Calculated properties

Compound	Theory	Result
reaction of MoOF4 with H2O2 to form MoO(OOH)F3 and HF in the gas phase	ωB97X-D3(BJ)	d(Mo–O) of the new bond in the first product 1.89 Å; Mayer's bond order for the new molybdenum-oxygen bond in the first-listed product 1.17; Hirshfeld charge of Mo in the first product 1.05 e; r(H–F) for the bond formed in the second product 0.93 Å; Mayer bond order of the new H-F bond in the second product 0.97
reaction of Mo(OH)Cl4 with H2O to form Mo(OH)2Cl3 and HCl in the gas phase	ωB97X-D3(BJ)	d(Mo–O) of the new bond in the first product 1.83 Å; Mayer's bond order for the new molybdenum-oxygen bond in the first-listed product 1.15; Hirshfeld charge of Mo in the first product 0.81 e; r(H–Cl) for the bond formed in the second product 1.28 Å; Mayer bond order of the new H-Cl bond in the second product 0.99
the gas-phase protolysis Mo(CH2CHCH2)Cp(CO)2 + CH3CH(CH3)OH → Mo(CH3CH(CH3)O)Cp(CO)2 + CH3CHCH2	ωB97X-D3(BJ)	d(Mo–O) of the new bond in the first product 1.90 Å; Mayer's bond order for the new molybdenum-oxygen bond in the first-listed product 0.99; Hirshfeld charge of Mo in the first product 0.46 e; r(H–C) for the bond formed in the second product 1.10 Å; Mayer bond order of the new H-C bond in the second product 0.96
vapor-phase conversion of MoBr4 to Mo(CH3CH(CH3)O)Br3 by protonolysis with CH3CH(CH3)OH (byproduct HBr)	ωB97X-D3(BJ)	d(Mo–O) of the new bond in the first product 1.82 Å; Mayer's bond order for the new molybdenum-oxygen bond in the first-listed product 1.08; Hirshfeld charge of Mo in the first product 0.58 e; r(H–Br) for the bond formed in the second product 1.42 Å; Mayer bond order of the new H-Br bond in the second product 0.99